Task: estimate the MACE-MPA-0 (machine-learned potential) result for monoclinic BaSbP<sub>2</sub> (C2/m).
Answer: bulk modulus B 32 GPa

Q: What does PET-MAD-S 1.6 (machine-learned potential) give for monoclinic Mo<sub>4</sub>W<sub>2</sub>Ta<sub>2</sub>Ti (C2/m)?
A: The bulk modulus B is 183 GPa.

Task: estimate the r²SCAN result for SrPdIn2Ga2 (Cmc21).
Answer: bulk modulus B 57 GPa

Task: estimate the r²SCAN result for NbV2Ir5 (Amm2).
Answer: bulk modulus B 312 GPa

Task: estimate the GGA-PBEsol result for orthorhombic NiIr<sub>3</sub> (Pmmm).
Answer: bulk modulus B 349 GPa

Q: What does PET-OMat-S+D3(BJ) (machine-learned potential) give for orthorhombic Al<sub>3</sub>Co<sub>3</sub>Nb<sub>2</sub>TaLi<sub>3</sub> (Imm2)?
A: The bulk modulus B is 156 GPa.

Task: estimate the vdW-DF result for cubic PbScBa<sub>6</sub>O<sub>2</sub> (Fm-3m).
Answer: bulk modulus B 32 GPa

Task: estimate the GGA-PBEsol result for trigonal SnKCsF<sub>6</sub> (P3m1).
Answer: bulk modulus B 24 GPa

Q: What does GGA-PBEsol give for hexagonal AgZn<sub>3</sub>Cd<sub>6</sub>Sr (P-6m2)?
A: The bulk modulus B is 62 GPa.

Q: What does PET-OMat-S (machine-learned potential) give for rhombohedral Ni<sub>3</sub>CoTaZr (R3m)?
A: The bulk modulus B is 187 GPa.

Task: estimate the MACE-MPA-0 (machine-learned potential) result for orthorhombic Au<sub>7</sub>AgHf (Fmm2).
Answer: bulk modulus B 121 GPa

Q: What does PET-OMat-S+D3(BJ) (machine-learned potential) give for rhombohedral Na<sub>5</sub>HCl<sub>4</sub> (R-3m)?
A: The bulk modulus B is 23 GPa.

Q: What does EAM (force field) give for orthorhombic Cu<sub>4</sub>AgPtNi<sub>2</sub> (Pmm2)?
A: The bulk modulus B is 109 GPa.

Task: estimate the MACE-MPA-0 (machine-learned potential) result for rhombohedral AlFe<sub>3</sub>Ge (R-3m).
Answer: bulk modulus B 112 GPa

Task: estimate the GGA-PBEsol result for orthorhombic Ni<sub>5</sub>Mn (Cmmm).
Answer: bulk modulus B 209 GPa

Q: What does MACE-MPA-0 (machine-learned potential) give for K3ScTa2O9 (P-3m1)?
A: The bulk modulus B is 125 GPa.

Q: What does MACE-MPA-0 (machine-learned potential) give for orthorhombic ordered In<sub>0.375</sub>Ga<sub>0.625</sub>P (Fmm2)?
A: The bulk modulus B is 76 GPa.

Q: What does PET-OMat-S (machine-learned potential) give for monoclinic ordered TiSi<sub>1.25</sub>Ge<sub>0.75</sub> (Cm)?
A: The bulk modulus B is 117 GPa.

Task: estimate the PET-MAD-S 1.6 (machine-learned potential) result for orthorhombic AlZn<sub>5</sub>Cu<sub>6</sub> (Cmmm).
Answer: bulk modulus B 117 GPa

Q: What does PET-OMAD-S (machine-learned potential) give for tetragonal Cu<sub>4</sub>Ge (P4/nbm) (remark: doubtful: it relaxed to a cell whose proportions differ from the given one's by over 8%)?
A: The bulk modulus B is 127 GPa.

Task: estimate the PET-OMAD-S (machine-learned potential) result for orthorhombic Ga<sub>3</sub>Y<sub>2</sub>LaIn<sub>3</sub> (Amm2).
Answer: bulk modulus B 64 GPa

Task: estimate the rVV10 result for monoclinic Sn<sub>2</sub>ZrS<sub>4</sub>Se<sub>2</sub> (C2/m).
Answer: bulk modulus B 35 GPa

Q: What does GGA-PBEsol give for monoclinic Rh<sub>2</sub>AsBi (P2<sub>1</sub>/c)?
A: The bulk modulus B is 129 GPa.

Task: estimate the BEEF-vdW result for hexagonal ordered Ba<sub>0.5</sub>Ca<sub>0.5</sub>As (P-6m2).
Answer: bulk modulus B 37 GPa

Q: What does PET-OMat-S (machine-learned potential) give for rhombohedral CuRbCs<sub>4</sub>Sb<sub>2</sub> (R-3m)?
A: The bulk modulus B is 12 GPa.

Task: estimate the HSE result for tetragonal Nb<sub>3</sub>Ti (P4/mmm).
Answer: bulk modulus B 165 GPa

Task: estimate the r2SCAN+D3(BJ) result for orthorhombic ordered AuAl<sub>0.5</sub>Ga<sub>0.5</sub>S<sub>2</sub> (I222).
Answer: bulk modulus B 33 GPa

Q: What does DFT-LDA give for Sn3S4Se2 (C2/m)?
A: The bulk modulus B is 40 GPa.

Task: estimate the Stillinger-Weber (force field) result for monoclinic ordered Cd<sub>0.25</sub>Hg<sub>0.25</sub>Zn<sub>0.5</sub>S<sub>0.75</sub>Se<sub>0.25</sub> (Cm).
Answer: bulk modulus B 71 GPa

Q: What does PET-OMat-S (machine-learned potential) give for Mn2Pd3Au6 (C2/m)?
A: The bulk modulus B is 132 GPa.

Task: estimate the PET-MAD-S 1.6 (machine-learned potential) result for tetragonal Ta<sub>8</sub>B<sub>3</sub>P (P422).
Answer: bulk modulus B 216 GPa

Task: estimate the HSE result for trigonal Ni<sub>2</sub>IrRu<sub>4</sub> (P3m1).
Answer: bulk modulus B 317 GPa